Computed values

crystal; symmetry; system; theory; remark; result
Si(100)-(2×1):F with F–Si–Si–F dimers; -; "O atom (in O2Ru; bonded to Ru) of reacted RuO4 (split into O2Ru (on Si) and 2 × O (on Si)), 0.85 nm⁻² coverage"; HSE06 ΔSCF on r²SCAN+rVV10 geometries; "its lab check passed, but had no case like this; other products may be lower; less sure, as electrons probably drifted into a level that the hole pulls down"; core-level O 1s binding energy (from the vacuum level of the adsorbate-free surface, calibrated to one measured line) 536.65 eV
amorphous In-Ga-Zn-O (In:Ga:Zn = 5:1:6); -; "O atom (bonded to 1 In, 1 Ga and 2 Zn; 3.09 Å from the defect) at an O vacancy (charge +2; the missing O was bonded to 4 Zn; nearest metals Zn at 2.0 Å, Zn at 2.1 Å, Zn at 2.1 Å, Zn at 2.3 Å and Ga at 3.3 Å)"; LAK on r²SCAN geometries; "such values missed their lab check; a learned potential made the glass; the sign means little, as η is near 1"; quadrupole coupling C_Q of ¹⁷O -2.15 MHz
monoclinic HfO2; P21/c; vacancy of O next to interstitial H, on the O site with 3 Hf neighbours at a mean 2.08 Å, net spin 1 μB at charge +2 and 0 μB at charge +1, in a metastable form at charge +1; r2SCAN; "one charge is never the lowest (negative U); the pair isn't bound at some charges; the host also self-traps holes; such barriers missed their lab check, and real ones can be far lower"; "classical capture barrier from the configuration-coordinate curves (hole capture at charge +1) 1.28 eV; Marcus capture barrier (hole capture at charge +1) 1.37 eV"
indium gallium oxide (amorphous, 1 In per 1 Ga); -; O atom (bonded to 1 In and 2 Ga at 1.82 to 2.11 Å) (the higher in coupling of 2 such), non-defective cell, melt-quench realization 7; LAK on r²SCAN geometries; "such values missed their lab check; a learned potential made the glass"; quadrupole coupling C_Q of ¹⁷O 5.23 MHz